Calculated properties

B2GP-PLYP-D3(BJ)//ωB97X-D3(BJ) gives the gas-phase dissociative electron attachment e⁻ + TaCl3(NH2) → TaCl2(NH2)⁻ + Cl (remark: not checked against measurements; a ground state's spin is unsure) a thermochemical threshold energy at 0 K of 3.58 eV. scalar-relativistic PBE0 gives an isolated Br⁰–Tc⁰ atom pair (energy: CM frame, scattering: classical, potential: repulsive part, state: lowest found) (remark: not checked against measurements) a momentum-transfer cross section (at 100 eV) of 4.63 Å², a momentum-transfer cross section (at 300 eV) of 2.95 Å², a momentum-transfer cross section (at 1000 eV) of 1.59 Å² and a momentum-transfer cross section (at 3000 eV) of 0.835 Å². HSE06 ΔSCF on r2SCAN+rVV10 geometries gives a C atom (in C4H12N, which has no bond to the surface; bonded to 3 H and C; one of 3 alike) of reacted tBuNH2 (turned into C4H12N (with H from the slab, with no bond to the surface)) on amorphous SiO2 with 4.1 OH groups/nm² (at a coverage of 0.69/nm²) (remark: its lab check passed, but had no case like this; one small patch, and a learned potential made the glass; the surface is metastable, as it has a lower form; other products may be lower) a core-level C 1s binding energy (from the vacuum level of the adsorbate-free surface, calibrated to one measured line) of 290.78 eV. DD-RSH-CAM gives interstitial Cu in rhombohedral Bi2Te3 [R-3m] a distance from the Cu atom to its nearest neighbour, Te (charge +1) of 2.59 Å. r2SCAN meta-GGA predicts that an O atom (bonded to 2 In and 1 Zn; to 2 In and 2 Zn without the defect; 3.84 Å from the defect) at an O vacancy (charge +2; the missing O was bonded to 3 In; nearest metals In at 1.9 Å, In at 2.1 Å, In at 2.6 Å, Zn at 2.9 Å and Zn at 3.3 Å) in amorphous In-Zn-O with In:Zn = 1:1 (remark: not checked against measurements; a learned potential made the glass; without the cell's charged background, about 0.2 eV higher per unit of positive charge; with the core hole its sign may differ) has an initial-state O 1s binding-energy shift (relative to its element's mean in the defect-free film) of -0.11 eV and an initial-state O 1s binding-energy shift (relative to the same atom without the defect) of -0.44 eV. r2SCAN meta-GGA predicts that NiSi [Pnma, orthorhombic] (structure type MnP, lattice parameters b < a < c, [101] tensile test under uniaxial stress conditions) has a transverse strain (along [010], at 1% tensile strain) of -1.0 %, a transverse strain (along [010], at 2.5% tensile strain) of -2.4 %, a transverse strain (along [010], at 3.1% tensile strain) of -2.9 % and a transverse strain (along [010], at 3.8% tensile strain) of -3.7 %. HISS gives a molecule of O2 occupying an interstice in an amorphous oxide of In and Zn in the atomic ratio 1:2 (at a site beside a void where it rests at charge 0 as a triplet O2 molecule, with O bonded to Zn at 2.17 Å, Zn at 2.43 Å, and O bonded to no metal) (remark: a learned potential made the glass; not checked against measurements, and a related check on crystals missed; one site in one model) a transition level below conduction band (0/-2) of 1.02 eV, a transition level below conduction band (0/-1) of 1.50 eV and a transition level below conduction band (-1/-2) of 0.54 eV. r2SCAN+rVV10 predicts that one Sb atom on free-standing monolayer h-BN with a four-atom hole (one N and its three neighbours) whose 6 rim atoms are replaced by O (at the transition state for passing through) has a distance from the sheet's mid-plane of 0.00 Å, a Bader charge of Sb of 0.11 e, a Hirshfeld moment of Sb of 0.65 μB, a net spin moment of 1 μB, a shortest Sb-O distance of 2.61 Å and a shortest Sb-B distance of 2.99 Å. r2SCAN+rVV10 gives trimethyl(pyrrolidino)silane adsorbed on Ru(0001), with a full layer of H in fcc hollows (molecularly adsorbed at 0.99 per nm²) a net Bader charge on the adsorbate of 0.05 e and a work function change on adsorption of -0.59 eV. transition-state theory on r2SCAN-D4//PBE0-D3(BJ) predicts that the gas-phase reaction Se(NEtMe)2 + H2O → Se(NEtMe)(OH) + HNEtMe (remark: not checked against measurements; the barrier from the reactants' complex may be much higher) has a log10 of the rate per molecule in s⁻¹ under 100 Pa of the co-reactant (200 °C) of -8.2, a log10 of the rate per molecule in s⁻¹ under 100 Pa of the co-reactant (300 °C) of -6.4 and a log10 of the rate per molecule in s⁻¹ under 100 Pa of the co-reactant (400 °C) of -5.1. r2SCAN meta-GGA predicts that an In atom (neighbours O at 2.11, 2.11, 2.13, 2.13 and 2.18 Å; nearest metal Zn at 3.00 Å; 3.53 Å from the defect) at interstitial H (charge 0; as H on metal; nearest metals Zn at 1.7 Å, Zn at 2.1 Å, Zn at 2.5 Å, Zn at 2.8 Å and Zn at 3.1 Å) in amorphous In-Zn-O with In:Zn = 1:3 (remark: a learned potential made the glass; the structure isn't a minimum in HSE06; this form is never the stable one in HSE06) has a net s spin on the atom (in its PAW sphere) of -0.001 electrons, a net p spin on the atom (in its PAW sphere) of -0.001 electrons and a net d spin on the atom (in its PAW sphere) of 0.001 electrons. LAK + Boltzmann transport with a constant relaxation time gives Nb3B4 [Immm, orthorhombic] (structure optimized with r2SCAN, axes chosen so that c > b > a) (remark: the same calculation in r2SCAN missed its lab check on Hall coefficients for a constant mean free path) an ordinary weak-field Hall coefficient at 295 K (negative if electron-like) (field along a) of -3.21 ×10⁻¹⁰ m³/C, an ordinary weak-field Hall coefficient at 295 K (negative if electron-like) (field along b) of -0.282 ×10⁻¹⁰ m³/C, an ordinary weak-field Hall coefficient at 295 K (negative if electron-like) (field along c) of -1.38 ×10⁻¹⁰ m³/C and an ordinary weak-field Hall coefficient at 295 K (negative if electron-like) (averaged over directions) of -1.63 ×10⁻¹⁰ m³/C. r2SCAN meta-GGA predicts that Cu at the Σ3 (112)[1-10] symmetric tilt grain boundary in fcc Ir (one solute atom per 0.72 nm²) (remark: this method missed its lab check) has a segregation energy from a substitutional site in bulk Ir (negative if bound) (most stable site) of -0.22 eV. transition-state theory on r2SCAN+rVV10 gives MoCl5 adsorbed on a full inhibitor layer of trichloro(propyl)silane (bound by Si(nPr)Cl3 → SiC3H7Cl2* + Cl*; 1.7 per nm²) on bare TiN(100) (1.78 nm² cell, gas at 10 Pa) (remark: not checked against measurements; with estimated vibrations) a log10 of the equilibrium fractional coverage by the intact molecule, ignoring reactions (400 °C) of 0.0. DFT (PBEsol) predicts that the polar Pca2₁ phase of HfO2 with 18.8 cat.% In and compensating vacancies on 4.69% of O sites (unstressed, one Hf26In6O61 special quasi-random structure, single-domain, long axis labelled 1, positive 3 along the polarization relative to the fluorite parent phase) (remark: not checked against measurements) has a piezoelectric constant d31 of -0.6 pm/V, a piezoelectric constant d32 of -1.0 pm/V, a piezoelectric constant d15 of 2.1 pm/V and a piezoelectric constant d24 of 13.8 pm/V. ωB97M-V/SMD//B3LYP-D4 with no outer waters predicts that [MoO2(C2O4)(OH)(H2O)]- in aqueous media (distorted octahedral, singlet, ligand bound by 2 carboxyl O; ligand, in any protonation state: oxalate) has a lowest Wiberg bond order from Mo to the ligand's carboxyl O of 0.33, a highest Wiberg bond order from Mo to the ligand's carboxyl O of 0.45, a lowest Wiberg bond order from Mo to oxo of 1.72, a highest Wiberg bond order from Mo to oxo of 1.75, a Wiberg bond order from Mo to hydroxide of 0.79 and a Wiberg bond order from Mo to water of 0.15. HSE06 ΔSCF on r2SCAN+rVV10 geometries predicts that an O atom (bonded to C, and to Si of the surface) of intact adsorbed EtCOOH on bare Si(100) in the p(2×2) buckled-dimer reconstruction (at a coverage of 0.85/nm²) has a core-level O 1s binding energy (from the vacuum level of the adsorbate-free surface, calibrated to one measured line) of 536.04 eV. LAK on r2SCAN geometries predicts that a Ga atom (bonded to 4 O; 3.01 Å from the defect) at an O vacancy holding two H (charge +2; as one H on metal and a hydroxyl; the missing O was bonded to 1 In, 1 Ga and 1 Zn; nearest metals Ga at 1.8 Å, Zn at 2.1 Å, In at 2.1 Å, Ga at 3.0 Å and Zn at 3.6 Å) in amorphous In-Ga-Zn oxide (In:Ga:Zn = 2:1:1) (remark: such values missed their lab check; a learned potential made the glass; includes a lasting rearrangement of the glass) has a quadrupole coupling C_Q of ⁷¹Ga of 24.6 MHz. DD-RSH-CAM predicts that Mo on Si's site in GeSi3 [P-4m2] (an ordered alloy, on the 1c site with 4 Si neighbours at a mean 2.36 Å) has a distance from the Mo atom to its nearest neighbour, Si (charge 0) of 2.43 Å, a displacement of the Mo atom from the lattice site (charge 0) of 0.06 Å, a distance from the Mo atom to its nearest neighbour, Si (charge -1) of 2.39 Å and a displacement of the Mo atom from the lattice site (charge -1) of 0.06 Å. HSE06 on r2SCAN+rVV10 geometries gives wurtzite AlN doped with 16.7% Lu on the cation sites (film orientation (0001), biaxial strain -2%, one Al40Lu8N48 SQS, switching path: uniform, via layered hexagonal) a computed band gap (at the transition state) of 3.5 eV. rev-vdW-DF2 predicts that O2 on O-precovered Rh(111) (6.0 O/nm²) (surface cell area 1.01 nm²) has a net Bader charge on the adsorbate of -0.61 e, a work function change on adsorption of 0.19 eV and a highest harmonic wavenumber of the adsorbate of 791 cm-1. r2SCAN on r2SCAN+rVV10 geometries predicts that intact adsorbed ClF3 on NH2/NH-terminated β-Si3N4(0001) with 6.0 NH2 nm⁻² and 6.0 NH nm⁻² (at a coverage of 0.67/nm²) (remark: at best metastable, as a reacted form is lower) has a shift of the vacuum level by the adsorbate (relative to the adsorbate-free surface) of 1.22 eV. HSE06 on r2SCAN geometries gives an O atom (bonded to 1 In and 2 Ga; 3.41 Å from the defect) at an O vacancy holding one H (charge +1; as H on metal; the missing O was bonded to 2 In, 1 Ga and 1 Zn; nearest metals Ga at 1.7 Å, In at 2.1 Å, In at 2.6 Å, Zn at 2.6 Å and Ga at 3.7 Å) in In-Ga-Zn oxide (amorphous, 1:3:2 metal atomic ratio) (remark: such values missed their lab check; a learned potential made the glass) a quadrupole coupling C_Q of ¹⁷O of 5.31 MHz. scalar-relativistic MP2 predicts that an isolated pair of neutral He and Cu atoms (lowest electronic state found, relative to the separate atoms) (remark: not checked against measurements) has an interaction energy (0.25 Å apart) of 775.2 eV, an interaction energy (0.3 Å apart) of 498.8 eV, an interaction energy (0.35 Å apart) of 334.3 eV, an interaction energy (0.4 Å apart) of 232.6 eV, an interaction energy (0.45 Å apart) of 167.3 eV and an interaction energy (0.5 Å apart) of 123.6 eV.